{"compound": "F/Si0.5Ge0.5(100)-(2×1) at a coverage of one F on each dimer atom", "system": "etch step F2(g) → F (on a further Ge and a further Ge) + F (on the site's own Ge), with the surface's Ge-Ge parted (the first reaction of F2 near the Ge-Si back bond of (*Ge)(*Si)GeF2; once the site has reacted with 1 F2), at a site with one Ge that starts bonded to F at 1.72, F at 1.78, Si at 2.40 and Ge at 2.43 Å, 1.22 nm² cell", "method": "rev-vdW-DF2//r2SCAN+rVV10", "remark": "not checked against measurements; one random arrangement of the alloy", "adsorption energy before reaction (negative if bound) [eV]": -0.06, "reaction energy (from the separated reactants to the product) [eV]": -4.71}
{"compound": "amorphous In-Ga-O with In:Ga = 1:5", "system": "O atom (bonded to 1 In and 2 Ga; 2.88 Å from the defect) at interstitial H (charge +1; as a hydroxyl; nearest metals Ga at 2.3 Å, Ga at 2.5 Å, In at 2.5 Å, Ga at 2.6 Å and Ga at 3.0 Å)", "method": "LAK on r2SCAN geometries", "remark": "such values missed their lab check; a learned potential made the glass", "quadrupole coupling C_Q of ¹⁷O [MHz]": 3.81}